Task: estimate the DFT-PBE result for the (001) surface of InAlO3 (C2/m) (5.9 Å film).
Answer: E_surf 1.15 J m-2

Task: estimate the MACE-MPA-0 (machine-learned potential) result for LaAu₂Sn(110) surface (Fm3̄m) (7.7 Å film).
Answer: E_surf 0.68 J m-2

Q: What does RPBE give for lead(II) telluride(110) surface (Fm3̄m) (18.1 Å film) (remark: doubtful: it includes the strain energy of another functional's geometry)?
A: The E_surf is 0.20 J m-2.

Q: What does DFT-PBE give for nickel trialuminide(112̄0) surface (R3̄m) (4.3 Å film)?
A: The E_surf is 1.30 J m-2.

Task: estimate the DFT-r2SCAN result for B2 potassium iodide(110) surface (12.3 Å film) (remark: doubtful: it includes the strain energy of another functional's geometry).
Answer: E_surf 0.16 J m-2
Experiment gives KI (Fm-3m) a surface energy of 0.139 J/m² ((001) face, extrapolated to 0 K, cleavage or contact angle).

Q: What does MACE-MPA-0 (machine-learned potential) give for FeB-type titanium monosilicide(001) surface (7.5 Å film)?
A: The E_surf is 2.34 J m-2.

Q: What does DFT-r2SCAN give for ordered Hf₀.₅Zr₀.₅(112̄0) surface (P6̄m2) (6.3 Å film)?
A: The E_surf is 1.89 J m-2.

Q: What does SCAN give for the (001) surface of rock-salt MgS (Fm-3m) (12.9 Å film)?
A: The E_surf is 0.51 J m-2.